Mg4Rh5Zn (space group P4/mmm), neutral vacancy on the Mg sublattice (VMg) (8-fold site), supercell of 40 atoms by r2SCAN → average nearest-neighbor outward relaxation at the defect site -0.157 Å, maximum host-atom displacement Δr_max 0.161 Å